- reaction Ni(iPr-dad)* → Ni* + iPr-dad* on Ni/Si-terminated NiSi(111), iPr-dad: 1,4-diisopropyl-1,4-diazabutadiene: rev-vdW-DF2 (remark: this method missed its lab check; the saddle has no imaginary mode on a rigid slab) intrinsic activation energy of the surface step, from the adsorbed reactant 0.92 eV
- bond scission in Co(CO)3(NO)* to give Co(CO)2(NO)* and CO* on the CoSi(100) slab terminated by Co and Si and precovered with silicon at 13.7 atoms/nm², lateral cell area: 1.17 nm²: optB88-vdW//rev-vdW-DF2 (remark: the same calculation in rev-vdW-DF2 missed its lab check on clean surfaces' barriers; an adsorbed state may be short-lived) intrinsic activation energy of the surface step, from the adsorbed reactant 0.49 eV
- the reaction CF3C(O)2CC(CF3)O* → CC(CF3)O* + CF3C(O)O* on Rh(100): rev-vdW-DF2 (remark: this method missed its lab check) intrinsic activation energy of the surface step, from the adsorbed reactant 0.66 eV
- dissociation of adsorbed SiCl2OCH(CH3)2 into adsorbed SiClOCH(CH3)2 and Cl on the Si/Ti-terminated Ti5Si3(0001) surface: RPBE//rev-vdW-DF2 (remark: the program warned about an electronic state; further bonds break past the saddle) intrinsic activation energy of the surface step, from the adsorbed reactant 0.75 eV
- the reaction AlCl2I* → AlCl2* + I* on Al/Cu-terminated θ-CuAl2(101): r²SCAN+rVV10//rev-vdW-DF2 (remark: the same calculation in rev-vdW-DF2 missed its lab check) intrinsic activation energy of the surface step, from the adsorbed reactant 0.11 eV, transition-state energy relative to the gas-phase reactant -1.80 eV
- surface reaction Ni(C2H5)Cl_ads → NiCl_ads + C2H5_ads on Ni2Al3(10-11), Al termination: r²SCAN+rVV10//rev-vdW-DF2 (remark: the same calculation in rev-vdW-DF2 missed its lab check) intrinsic activation energy of the surface step, from the adsorbed reactant 0.57 eV
- dissociation of adsorbed CH3NHC into adsorbed CH2NHC and H on the Co/Si-terminated CoSi2(110) surface: r²SCAN+rVV10//rev-vdW-DF2 (remark: the same calculation in rev-vdW-DF2 missed its lab check) intrinsic activation energy of the surface step, from the adsorbed reactant 1.33 eV
- SiH3Cl* → SiH3* + Cl* on a RuSi(110) slab (CsCl type, Ru/Si-terminated) with a preadsorbed Si coverage of 14.4 nm⁻², lateral cell area: 0.97 nm²: rev-vdW-DF2 (remark: this method missed its lab check on clean surfaces' barriers) intrinsic activation energy of the surface step, from the adsorbed reactant 0.85 eV, transition-state energy relative to the gas-phase reactant 0.53 eV
- the reaction HCOOH* → HCO* + OH* on Ru(10-15) precovered with 5.9 C2H5 per nm², 1.35 nm² cell: optB88-vdW//rev-vdW-DF2 (remark: the same calculation in rev-vdW-DF2 missed its lab check on clean surfaces' barriers; the layer rearranges into a higher form than its reference, and a lower one may exist; the layer has a lower arrangement that the search missed; the barrier may be too high, as the path starts above the reactants' lowest state; the search may have missed a lower arrangement of the layer) intrinsic activation energy of the surface step, from the adsorbed reactant 0.55 eV
- reaction Al(N(CH3)2)(EtCp)* → Al(EtCp)* + N(CH3)2* on Al-terminated NiAl(100): RPBE//rev-vdW-DF2 (remark: an adsorbate's ring lies on the surface, and has nearly left its metal) intrinsic activation energy of the surface step, from the adsorbed reactant 1.03 eV
- reaction CO* → C* + O* on Al-terminated RuAl(100) precovered with 11.2 CO per nm², lateral cell area: 1.07 nm²: rev-vdW-DF2 (remark: this method missed its lab check on clean surfaces' barriers; the surface itself rearranges) intrinsic activation energy of the surface step, from the adsorbed reactant 2.01 eV, transition-state energy relative to the gas-phase reactant 1.94 eV
- reaction Ti(N(CH3)2)3(Cp)* → Ti(N(CH3)2)3* + (Cp)* on Si-terminated C54-TiSi2(111) precovered with 8.8 Cl per nm², lateral cell area: 1.82 nm²: rev-vdW-DF2 (remark: this method missed its lab check on clean surfaces' barriers; the surface itself rearranges; the layer rearranges into a lower form than its reference; an adsorbed state may be short-lived; counts from the reactant's rearranged layer; may include a further rebuilding of the surface; a lower path may have been missed) intrinsic activation energy of the surface step, from the adsorbed reactant 1.74 eV
- SiH4* → SiH3* + H* on Mo(110) precovered with 2.7 N(CH3)2/nm², lateral cell area: 1.12 nm²: RPBE//rev-vdW-DF2 (remark: an adsorbed state may be short-lived; it may split as it lands) intrinsic activation energy of the surface step, from the adsorbed reactant 0.02 eV
- SiH4* → SiH3* + H* on Cl-precovered, Si-terminated tetragonal MoSi2(112) (8.1 Cl/nm²), lateral cell area: 1.24 nm²: r²SCAN+rVV10//rev-vdW-DF2 (remark: the same calculation in rev-vdW-DF2 missed its lab check on clean surfaces' barriers; the surface itself rearranges; the layer has a lower arrangement that the search missed; the layer rearranges into a higher form than its reference, and a lower one may exist; may include a further rebuilding of the surface; a lower path, on which other bonds change too, may exist) intrinsic activation energy of the surface step, from the adsorbed reactant 1.15 eV
- reaction Hf(MeCp)* → Hf* + (MeCp)* on Si-terminated HfSi(210) (axes b < c < a): RPBE//rev-vdW-DF2 (remark: a much lower path may exist) intrinsic activation energy of the surface step, from the adsorbed reactant 2.21 eV
- reaction C2H4* → CH2CH* + H* on Al-terminated D023-ZrAl3(110): optB88-vdW//rev-vdW-DF2 (remark: the same calculation in rev-vdW-DF2 missed its lab check) intrinsic activation energy of the surface step, from the adsorbed reactant 1.30 eV, transition-state energy relative to the gas-phase reactant 0.22 eV
- bond scission in SiF2N(CH3)2* to give N(CH3)2* and SiF2* on ZrSi2(021) with Si termination (axis convention c < a < b): RPBE//rev-vdW-DF2 intrinsic activation energy of the surface step, from the adsorbed reactant 0.86 eV
- surface reaction Si3H8_ad → SiH3SiH2SiH2_ad + H_ad on Si-terminated Mo3Si(110) in the presence of 8.9 coadsorbed Cl per nm², lateral cell area: 1.35 nm²: r²SCAN+rVV10//rev-vdW-DF2 (remark: the same calculation in rev-vdW-DF2 missed its lab check on clean surfaces' barriers; the barrier may be too high, as the path starts above the reactants' lowest state; the saddle has no imaginary mode on a rigid slab; the layer rearranges into a higher form than its reference, and a lower one may exist; the barrier may be too low, as DFT didn't follow the whole path) intrinsic activation energy of the surface step, from the adsorbed reactant 1.66 eV, transition-state energy relative to the gas-phase reactant 1.20 eV
- surface reaction Si2Cl6(ads) → 2 SiCl3(ads) on Si-terminated NbSi2(10-12) with 6.5 CH3 per nm² coadsorbed, lateral cell area: 1.53 nm²: RPBE//rev-vdW-DF2 (remark: the surface itself rearranges; the layer rearranges into a higher form than its reference, and a lower one may exist; may include a further rebuilding of the surface; further bonds break past the saddle; the reactant is unbound in this method, so this means little) intrinsic activation energy of the surface step, from the adsorbed reactant 3.43 eV
- reaction Ir(CH2CHCHCH2)(Cp)* → Ir(CH2CHCHCH2)* + (Cp)* on Ir(211) precovered with 5.5 H per nm², lateral cell area: 1.82 nm²: optB88-vdW//rev-vdW-DF2 (remark: the same calculation in rev-vdW-DF2 missed its lab check on clean surfaces' barriers; the barrier may be far too high, as the path may not begin at the reactant's lowest pose; DFT didn't follow the whole path) intrinsic activation energy of the surface step, from the adsorbed reactant 1.56 eV, transition-state energy relative to the gas-phase reactant -1.73 eV
- formation of C2H2* and H* from CH2CH* on the Al/Rh-terminated RhAl(110) slab with Al preadsorbed at an areal density of 15.8 nm⁻², lateral cell area: 1.01 nm²: RPBE//rev-vdW-DF2 (remark: the surface itself rearranges) intrinsic activation energy of the surface step, from the adsorbed reactant 1.11 eV, reverse activation energy relative to the separately adsorbed products 0.57 eV
- SiH3Cl* → SiH3* + Cl* on F-precovered, Si-terminated tetragonal WSi2(112) (16.9 F/nm²), lateral cell area: 1.24 nm²: r²SCAN+rVV10//rev-vdW-DF2 (remark: the same calculation in rev-vdW-DF2 missed its lab check on clean surfaces' barriers; the surface itself rearranges; the layer has a lower arrangement that the search missed; the layer rearranges into a higher form than its reference, and a lower one may exist; may include a further rebuilding of the surface) intrinsic activation energy of the surface step, from the adsorbed reactant 4.23 eV
- AlH(CH3)2Cl(ads) → AlH(CH3)2(ads) + Cl(ads) on Al/Cu-terminated η2-CuAl(001) in the b < c < a axis setting: r²SCAN+rVV10//rev-vdW-DF2 (remark: the same calculation in rev-vdW-DF2 missed its lab check) intrinsic activation energy of the surface step, from the adsorbed reactant 0.16 eV
- reaction Rh(CH2CHCH2)(CO)2* → Rh(CO)2* + CH2CHCH2* on Si-terminated MnP-type RhSi(011) (axes b < a < c) precovered with 7.6 CH3 per nm², lateral cell area: 1.58 nm²: r²SCAN+rVV10//rev-vdW-DF2 (remark: the same calculation in rev-vdW-DF2 missed its lab check on clean surfaces' barriers; the layer rearranges into a higher form than its reference, and a lower one may exist; the saddle has no imaginary mode on a rigid slab; the search may have missed a lower arrangement of the layer) intrinsic activation energy of the surface step, from the adsorbed reactant 0.30 eV